crystal  space group  functional  result  expt.
tetragonal SnZrSi₂O₈  I-4m2  GGA-PBEsol  ρ 5.028 g/cm^3; mean NN distance 1.716 Å; lattice parameter a 6.573 Å; unit cell dimension c 6.024 Å; average Zr-site bond length (4 nearest neighbors) 2.111 Å  -
trigonal La₂Au₂GePb  P3m1  GGA-PBE  ρ 10.20 g/cm^3; mean NN distance 2.942 Å; lattice parameter a 4.757 Å; unit cell dimension c 7.909 Å; average Pb-site bond length (3 nearest neighbors) 2.857 Å  -
trigonal Mg₂CdO₃  P-3m1  GGA-PBEsol  ρ 5.472 g/cm^3; mean NN distance 2.157 Å; lattice parameter a 3.083 Å; unit cell dimension c 7.705 Å; average Cd-site bond length (6 nearest neighbors) 2.331 Å  -
cubic In₂O  Pn-3m  LDA  ρ 6.638 g/cm^3; mean NN distance 2.153 Å; lattice parameter a 4.972 Å; average In-site bond length (2 nearest neighbors) 2.153 Å  In2O (phase not stated): density 6.99 g/cm³
Zr3NbN4  Pm-3m  GGA-PBEsol  ρ 7.652 g/cm^3; mean NN distance 2.255 Å; lattice parameter a 4.510 Å; average Nb-site bond length (6 nearest neighbors) 2.255 Å  -
rhombohedral Zn₆TeSe₅  R32  GGA-PBE  ρ 6.171 g/cm^3; mean NN distance 2.631 Å; lattice parameter a 6.732 Å; unit cell dimension c 18.82 Å; average Zn-site bond length (8 nearest neighbors) 2.843 Å  -
CuGaS2  P63/mmc  GGA-PBEsol  ρ 4.321 g/cm^3; mean NN distance 2.197 Å; lattice parameter a 3.580 Å; unit cell dimension c 13.67 Å; average S-site bond length (4 nearest neighbors) 2.361 Å  CuGaS2 (gallite, I-42d): density 4.4 g/cm³ (calculated from crystal cell)
hexagonal BiVAs₂Cl₂  P-6m2  PBE+D3(BJ)  ρ 6.316 g/cm^3; mean NN distance 2.786 Å; lattice parameter a 3.159 Å; unit cell dimension c 14.62 Å; average V-site bond length (6 nearest neighbors) 2.413 Å  -